Simulation summary

TM predicts that VS2N3Cl2 in P-1 has a calculated maximum bandgap in the neighbourhood of the Fermi energy of 0.765 eV and a calculated energy gap between occupied and unoccupied states of 0.765 eV.